Simulation summary

Formula, Symmetry, Theory, Average Bader charge of La [e], Average Bader charge of Ir [e], Average Bader charge of Ag [e], Average Bader charge of In [e]
La2IrAgIn, P21/m, r²SCAN, 1.39, -1.56, -1.07, -0.14